Relaxed structures from a DFT study of an N vacancy near the interface of Al2O3 on Al0.25Ga0.75N(0001)

They can include metastable forms and reference structures, such as a clean host or a free molecule. Learned potentials proposed many of the starting structures, and made any amorphous part.

A reaction's end (Al71Ga56H5N74O79, charge +2), relaxed in HSE06:
285
Lattice="11.4785 0 0 -0.4415 11.47 0 -0.3357 -0.4538 23.5157" pbc="T T T"
N 3.483 0.903 0.027
N 5.597 3.243 0.014
N 2.516 4.011 0.117
N 10.906 4.817 0.141
N 0.795 10.098 0.079
N 0.345 1.701 0.213
N 8.716 2.451 0.171
N 4.73 6.309 0.219
N 6.93 8.579 0.205
N 6.535 0.184 0.318
N 1.736 7.091 0.287
N 10.028 7.842 0.349
N 3.945 9.35 0.259
N 9.109 10.942 0.334
Al 5.171 1.478 0.732
Ga 2.171 2.19 0.747
Ga 10.48 3.015 0.794
Ga 7.357 3.725 0.804
Ga 4.295 4.484 0.788
Ga 1.216 5.272 0.825
Ga 2.56 10.639 0.784
Ga 10.954 11.353 0.827
Al 8.279 0.736 0.898
Ga 9.565 6.029 0.898
Ga 6.536 6.798 0.897
Al 3.481 7.601 0.871
Ga 0.361 8.367 0.883
Ga 8.67 9.119 0.926
Al 5.659 9.854 0.876
N 5.168 1.418 2.666
N 2.147 2.183 2.708
N 10.51 2.983 2.727
N 7.391 3.74 2.74
N 4.307 4.505 2.731
N 3.392 7.574 2.745
N 2.548 10.682 2.731
N 8.237 0.702 2.767
N 1.23 5.315 2.764
N 9.602 6.027 2.813
N 6.51 6.819 2.805
N 0.386 8.319 2.809
N 8.719 9.106 2.83
N 5.657 9.907 2.753
N 10.944 11.383 2.761
Al 3.438 0.945 3.349
Al 6.497 0.201 3.352
Ga 0.364 1.705 3.378
Ga 8.74 2.477 3.396
Ga 5.615 3.205 3.356
Ga 2.539 3.986 3.365
Ga 10.952 4.752 3.419
Ga 7.823 5.52 3.419
Ga 4.728 6.295 3.393
Al 1.675 7.058 3.397
Ga 10.065 7.834 3.422
Ga 6.95 8.614 3.448
Ga 3.864 9.382 3.369
Ga 0.806 10.131 3.418
Ga 9.161 10.907 3.415
N 6.518 0.19 5.245
N 3.404 0.907 5.258
N 0.311 1.731 5.322
N 8.782 2.485 5.333
N 5.639 3.224 5.294
N 2.541 3.986 5.305
N 7.808 5.553 5.346
N 4.788 6.323 5.33
N 1.662 7.044 5.285
N 3.839 9.397 5.308
N 10.927 4.716 5.359
N 10.033 7.85 5.354
N 6.986 8.577 5.379
N 0.824 10.137 5.352
N 9.17 10.849 5.356
Ga 8.282 0.686 5.944
Ga 5.173 1.435 5.917
Ga 7.411 3.739 5.942
Ga 4.314 4.514 5.913
Ga 9.607 6.037 5.948
Al 6.524 6.819 5.934
Ga 3.424 7.595 5.936
Ga 5.627 9.883 5.935
Al 2.55 10.642 5.936
Ga 11.388 -0.073 5.977
Ga 2.097 2.2 5.957
Al 10.506 2.965 5.967
Ga 1.224 5.264 5.97
Ga 0.35 8.338 5.956
Al 8.734 9.099 5.956
N 4.271 4.502 7.842
N 6.532 6.815 7.811
N 8.755 9.107 7.842
N 2.569 10.613 7.829
N -0.055 -0.046 7.926
N 8.286 0.711 7.892
N 5.163 1.45 7.859
N 2.061 2.233 7.925
N 10.503 2.911 7.867
N 7.438 3.706 7.881
N 1.255 5.233 7.934
N 9.622 6.019 7.877
N 3.434 7.63 7.879
N 0.352 8.323 7.895
N 5.586 9.884 7.873
Ga 5.627 3.24 8.447
Ga 4.758 6.305 8.425
Ga 6.963 8.625 8.448
Ga 6.505 0.198 8.512
Ga 3.398 0.925 8.512
Al 0.334 1.693 8.546
Al 8.752 2.455 8.465
Al 2.574 3.974 8.485
Ga 10.912 4.724 8.513
Ga 7.843 5.531 8.474
Ga 1.682 7.06 8.518
Ga 10.062 7.802 8.514
Al 3.857 9.385 8.479
Ga 0.813 10.102 8.543
Ga 9.198 10.894 8.51
N 8.783 2.476 10.342
N 4.77 6.281 10.34
N 5.607 3.271 10.378
N 2.656 3.98 10.39
N 7.816 5.541 10.416
N 6.943 8.697 10.378
N 3.857 9.416 10.374
N 6.47 0.206 10.47
N 3.373 0.891 10.476
N 0.309 1.681 10.49
N 10.884 4.703 10.479
N 1.698 7.031 10.487
N 10.068 7.767 10.456
N 0.855 10.049 10.505
N 9.218 10.89 10.453
Ga 7.41 3.721 10.906
Ga 1.243 5.202 10.887
Ga 5.129 1.511 11.016
Al 10.466 2.934 11.029
Al 4.385 4.562 10.982
Ga 6.507 6.864 10.955
Ga 3.498 7.599 10.976
Ga 8.751 9.112 10.994
Al 5.601 9.906 10.983
Ga 8.289 0.697 11.054
Ga 2.089 2.228 11.05
Ga 0.346 8.261 11.142
Al 2.557 10.605 11.109
Ga -0.055 -0.181 11.182
Ga 9.546 6.015 11.157
H 8.341 0.75 12.594
O 7.341 3.364 12.735
O 4.743 4.753 12.749
O 1.188 4.983 12.719
O 6.6 7.326 12.725
O 5.345 9.884 12.724
O 4.745 2.003 12.836
O 3.873 7.466 12.782
O 9.067 8.961 12.816
O 10.423 2.97 12.856
O 2.6 10.797 12.911
O 1.877 2.405 12.976
O 9.016 6.117 12.992
O 0.25 7.875 13.046
O -0.238 10.715 12.989
Al 8.159 7.644 13.537
Al 5.694 3.37 13.59
Al 0.535 3.545 13.637
Al 8.771 2.829 13.706
Al 5.326 8.273 13.683
Al 3.998 6.024 13.797
Al 0.865 6.373 13.766
Al 4.179 10.704 13.811
Al 10.574 9.184 13.925
Al 3.328 2.131 13.955
Al 1.141 11.146 14.181
O 8.687 1.275 14.616
O -0.335 5.373 14.594
O 2.42 6.154 14.671
O 6.967 8.552 14.744
O 5.54 0.377 14.802
O 4.124 3.508 14.817
Al 9.361 5.704 14.751
O 5.106 6.762 14.924
O 4.249 9.288 14.86
O 3.087 0.695 15.013
O 0.423 0.794 15.044
O 9.031 3.953 15.001
O 9.611 7.607 14.963
O 6.682 2.891 15.053
O 0.768 9.652 15.131
O 9.479 10.181 15.111
Al 10.154 0.429 15.235
Al 7.04 1.077 15.411
O 0.843 3.342 15.383
O 7.548 5.856 15.527
Al 7.998 9.544 15.817
Al 6.519 7.233 15.99
Al 7.516 4.126 16.095
Al 4.515 0.728 16.32
Al -0.082 4.729 16.297
Al 2.373 6.332 16.436
O 7.264 11.006 16.397
Al 0.502 1.919 16.501
Al 4.321 3.837 16.531
Al 4.037 9.01 16.542
O 10.291 1.265 16.767
O 9.789 5.708 16.752
Al 9.653 7.497 16.84
O 2.523 8.082 16.75
Al 1.004 9.105 16.767
O 0.781 6.078 16.941
O 6.137 1.326 17.017
O 7.999 8.181 16.966
O 3.816 2.256 17.133
O 5.909 4.402 17.111
O 5.323 7.94 17.232
O 3.298 5.094 17.325
O 10.822 8.768 17.293
O 3.939 10.645 17.291
O -0.214 3.397 17.538
O 8.497 3.705 17.609
Al 7.146 0.275 17.913
Al 9.592 2.368 17.929
O 1.459 1.278 17.96
Al 9.146 5.263 18.395
O 1.562 9.778 18.378
O 8.467 1.099 18.645
Al 2.965 2.097 18.626
O 9.722 7.102 18.828
Al 5.872 4.568 18.854
Al 5.077 7.603 18.951
Al 10.259 9.187 18.957
Al 1.483 -0.144 19.117
O 5.88 10.699 19.088
O 2.088 3.553 19.22
Al 2.954 5.186 19.244
Al 4.05 10.569 19.189
O -0.664 10.911 19.177
Al 0.228 3.388 19.332
O 7.497 5.205 19.349
O 4.695 5.927 19.343
O 3.739 8.727 19.286
O 8.67 10.01 19.254
O 3.325 0.517 19.439
O 1.703 6.531 19.407
O 10.527 2.071 19.482
O 10.607 4.851 19.464
Al 1.94 8.343 19.537
Al 9.819 0.389 19.567
O 4.941 3.331 19.662
Al -0.187 6.569 19.667
Al 7.087 9.613 19.747
O 6.501 8.004 19.848
O 0.1 8.41 19.954
O 1.543 -0.354 21.03
Al 7.746 5.17 21.059
O 6.715 1.961 21.245
O 0.533 3.57 21.219
O 3.115 4.992 21.179
O 3.947 10.561 21.18
O 9.278 0.547 21.307
Al 5.178 2.701 21.34
O 3.394 2.167 21.433
O 10.797 6.283 21.447
O 2.031 8.59 21.356
O 8.877 3.862 21.48
O 7.225 9.673 21.523
Al 3.131 0.36 21.57
O 8.037 6.81 21.644
O 4.806 7.606 21.616
O 10.016 9.194 21.65
Al 0.458 9.51 21.646
O 6.031 4.897 21.694
Al 8.317 2.05 21.797
Al 2.24 3.541 21.75
Al 10.592 4.493 21.759
Al 6.614 7.999 21.785
Al 4.429 5.9 21.871
Al 3.645 8.963 21.909
Al 9.653 7.47 22.045
Al 8.741 10.404 22.032
H 6.19 4.648 22.634
H -0.002 1.222 22.71
H 6.235 -0.294 22.81
H 1.365 6.675 22.785
